Simulation summary

[r2SCAN] InGa6As5Sb2 (space group Imm2), at 1.5 GPa: longest distance from Ga to its first shell of neighbours = 2.594 Å, change in volume = -2.224 %